First-principles data

HSE06 gives Ga₂NAs [P3m1] ((112̄0) biaxial strain, ε = +0.5%) a calculated energy gap of 0.00 eV.
r2SCAN gives GaIn₃Cu₄O₈ [P3̄m1] a wavenumber of the lowest-lying optical phonon at the Brillouin zone centre (negative if imaginary) of 25.13 1/cm, an isotropic average of the lattice thermal conductivity tensor at room temperature of 9.861 W/mK, a κph(300 K) perpendicular to the c axis of 7.764 W/mK, a c-axis lattice thermal conductivity at room temperature of 14.05 W/mK and a directionally averaged lattice thermal conductivity at room temperature without isotope scattering of 10.02 W/mK.
r2SCAN predicts that WRuIrRh [Pmmm] has a calculated energy gap of 0.00 eV.
r2SCAN predicts that ZrBaN₂ [P4/nmm] has a wavenumber of the lowest-lying optical phonon at the Brillouin zone centre (negative if imaginary) of 78.28 1/cm.
EV93 gives Hf₂ZrS₃Se₃ [P3m1] an average electron effective mass of 0.64 mₑ.
r2SCAN+D3(BJ) predicts that ZrLiNaF₆ [P312] has an average high-frequency dielectric constant of 2.154, a n_avg (long-wavelength limit, mean over directions) of 1.468 and a signed birefringence (nε − nω) of 0.008.
PET-OMat-S (machine-learned potential) gives Ir2CdAl [P4/mmm] (on the lattice of Ir2ZnAl) a wavenumber of the lowest-lying optical phonon at the Brillouin zone centre (negative if imaginary) of 127.2 1/cm.
HSE06 predicts that TaPt [Pmma] has a wavenumber of the lowest-lying optical phonon at the Brillouin zone centre (negative if imaginary) of 49.93 1/cm.